DFT results

| formula | symmetry | theory | result |
|---|---|---|---|
| La3RuAl3Ge2 | P-62m | DFT (r2SCAN) | magnitude of the Ru quadrupole coupling constant 47.7 MHz; Ru NQR frequency ν_NQR (highest line) 14.3 MHz; aluminum electric field gradient (Vzz) -3.20 ×10²¹ V/m²; quadrupole asymmetry parameter for aluminum 0.18; magnitude of the Al quadrupole coupling constant 11.3 MHz; Al NQR frequency ν_NQR (highest line) 3.38 MHz |
| Hf3SbS8 | R-3m | r²SCAN+rVV10 | magnitude of the Sb quadrupole coupling constant 46.1 MHz; Sb NQR frequency ν_NQR (highest line) 13.8 MHz |
| ZrPd6Cu | P4/mmm | DFT (r2SCAN) | magnitude of the Cu quadrupole coupling constant 2.70 MHz; Cu NQR frequency ν_NQR (highest line) 1.35 MHz |
| Sr2MnSn2O8 | C2/m | r²SCAN+U | magnitude of the Mn quadrupole coupling constant 20.8 MHz; Mn NQR frequency ν_NQR (highest line) 6.06 MHz; tin electric field gradient (Vzz) 10.3 ×10²¹ V/m²; quadrupole asymmetry parameter for tin 0.53 |
| C22H22Cl2CuN2O8S2 | P-1 | r²SCAN+rVV10 | magnitude of the Cu quadrupole coupling constant 56.9 MHz; Cu NQR frequency ν_NQR (highest line) 28.5 MHz; sulfur electric field gradient (Vzz) -18.5 ×10²¹ V/m²; quadrupole asymmetry parameter for sulfur 0.81; magnitude of the S quadrupole coupling constant 31.0 MHz; S NQR frequency ν_NQR (highest line) 17.1 MHz |
| TaVSe3 | C2/m | r²SCAN+rVV10 | magnitude of the V quadrupole coupling constant 4.97 MHz; V NQR frequency ν_NQR (highest line) 0.972 MHz |
| Tl3KRb2Cl6 | C2/m | r²SCAN+rVV10 | magnitude of the K quadrupole coupling constant 0.733 MHz; K NQR frequency ν_NQR (highest line) 0.384 MHz |
| CrMnN2 | P6_3/mmc | DFT (r2SCAN) | magnitude of the Cr quadrupole coupling constant 4.61 MHz; Cr NQR frequency ν_NQR (highest line) 2.49 MHz; nitrogen electric field gradient (Vzz) -0.25 ×10²¹ V/m²; quadrupole asymmetry parameter for nitrogen 0.08; magnitude of the N quadrupole coupling constant 0.122 MHz; N NQR frequency ν_NQR (highest line) 0.094 MHz |
| Bi2ScGaO6 | P21/c | DFT (r2SCAN) | magnitude of the Sc quadrupole coupling constant 3.12 MHz; Sc NQR frequency ν_NQR (highest line) 0.634 MHz; gallium electric field gradient (Vzz) -0.46 ×10²¹ V/m²; quadrupole asymmetry parameter for gallium 1; magnitude of the Ga quadrupole coupling constant 1.90 MHz; Ga NQR frequency ν_NQR (highest line) 1.09 MHz |
| AgMgCa2N | P4/mmm | DFT (r2SCAN) | magnitude of the Mg quadrupole coupling constant 23.0 MHz; Mg NQR frequency ν_NQR (highest line) 6.91 MHz; silver electric field gradient (Vzz) 2.95 ×10²¹ V/m²; quadrupole asymmetry parameter for silver 0.00; nitrogen electric field gradient (Vzz) 3.46 ×10²¹ V/m²; quadrupole asymmetry parameter for nitrogen 0.00 |
| CrSc2F8 | C2/m | r²SCAN+U | magnitude of the Cr quadrupole coupling constant 22.5 MHz; Cr NQR frequency ν_NQR (highest line) 11.4 MHz |
| CuKRb2O2 | Pnnm | DFT (r2SCAN) | magnitude of the K quadrupole coupling constant 9.70 MHz; K NQR frequency ν_NQR (highest line) 4.93 MHz; copper electric field gradient (Vzz) -9.85 ×10²¹ V/m²; quadrupole asymmetry parameter for copper 0.15; magnitude of the Cu quadrupole coupling constant 52.4 MHz; Cu NQR frequency ν_NQR (highest line) 26.3 MHz |
| Pd5CrSb | P4/mmm | DFT (r2SCAN) | magnitude of the Sb quadrupole coupling constant 54.9 MHz; Sb NQR frequency ν_NQR (highest line) 16.5 MHz |
| Zr2GeN | P6_3/mmc | DFT (r2SCAN) | magnitude of the Ge quadrupole coupling constant 86.0 MHz; Ge NQR frequency ν_NQR (highest line) 14.3 MHz; nitrogen electric field gradient (Vzz) -0.07 ×10²¹ V/m²; quadrupole asymmetry parameter for nitrogen 0.00; magnitude of the N quadrupole coupling constant 0.036 MHz; N NQR frequency ν_NQR (highest line) 0.027 MHz |
| Nb4TaSb4 | I4/m | DFT (r2SCAN) | magnitude of the Nb quadrupole coupling constant 33.9 MHz; Nb NQR frequency ν_NQR (highest line) 5.65 MHz; antimony electric field gradient (Vzz) -15.7 ×10²¹ V/m²; quadrupole asymmetry parameter for antimony 0.26; magnitude of the Sb quadrupole coupling constant 206 MHz; Sb NQR frequency ν_NQR (highest line) 60.9 MHz |
| ZrPd2Ge | Cmcm | DFT (r2SCAN) | magnitude of the Zr quadrupole coupling constant 13.2 MHz; Zr NQR frequency ν_NQR (highest line) 3.84 MHz; germanium electric field gradient (Vzz) -2.60 ×10²¹ V/m²; quadrupole asymmetry parameter for germanium 0.66; magnitude of the Ge quadrupole coupling constant 12.3 MHz; Ge NQR frequency ν_NQR (highest line) 1.98 MHz |
| AgCu2Pd5Ca2 | P4/mbm | DFT (r2SCAN) | magnitude of the Cu quadrupole coupling constant 35.7 MHz; Cu NQR frequency ν_NQR (highest line) 18.1 MHz; silver electric field gradient (Vzz) -7.31 ×10²¹ V/m²; quadrupole asymmetry parameter for silver 0.00 |
| kröhnkite-type Na2Mn(SO4)2·2H2O | - | r²SCAN+U | magnitude of the Mn quadrupole coupling constant 26.0 MHz; Mn NQR frequency ν_NQR (highest line) 7.09 MHz; sulfur electric field gradient (Vzz) -1.22 ×10²¹ V/m²; quadrupole asymmetry parameter for sulfur 0.59; magnitude of the S quadrupole coupling constant 2.05 MHz; S NQR frequency ν_NQR (highest line) 1.08 MHz |
| CsTlHfCl6 | P-31c | r²SCAN+rVV10 | magnitude of the Cl quadrupole coupling constant 11.9 MHz; Cl NQR frequency ν_NQR (highest line) 6.06 MHz |
| AlMnNi2 | I4/mmm | DFT (r2SCAN) | magnitude of the Mn quadrupole coupling constant 0.663 MHz; Mn NQR frequency ν_NQR (highest line) 0.199 MHz; aluminum electric field gradient (Vzz) 0.21 ×10²¹ V/m²; quadrupole asymmetry parameter for aluminum 0.00; magnitude of the Al quadrupole coupling constant 0.748 MHz; Al NQR frequency ν_NQR (highest line) 0.224 MHz |
| GaIn2MgSr | I-4m2 | DFT (r2SCAN) | magnitude of the Mg quadrupole coupling constant 6.38 MHz; Mg NQR frequency ν_NQR (highest line) 1.91 MHz; indium electric field gradient (Vzz) 4.97 ×10²¹ V/m²; quadrupole asymmetry parameter for indium 0.88; magnitude of the In quadrupole coupling constant 92.8 MHz; In NQR frequency ν_NQR (highest line) 14.4 MHz |
| ReAg3Br2Cl6 | C2/m | r²SCAN+rVV10 | magnitude of the Br quadrupole coupling constant 183 MHz; Br NQR frequency ν_NQR (highest line) 98.1 MHz |
| RbPb2BiO4 | C2 | DFT (r2SCAN) | magnitude of the Bi quadrupole coupling constant 744 MHz; Bi NQR frequency ν_NQR (highest line) 121 MHz |
| AlLuCO | P6_3mc | DFT (r2SCAN) | magnitude of the Al quadrupole coupling constant 0.323 MHz; Al NQR frequency ν_NQR (highest line) 0.097 MHz; carbon electric field gradient (Vzz) -0.35 ×10²¹ V/m²; quadrupole asymmetry parameter for carbon 0.00; oxygen electric field gradient (Vzz) 2.03 ×10²¹ V/m²; quadrupole asymmetry parameter for oxygen 0.00 |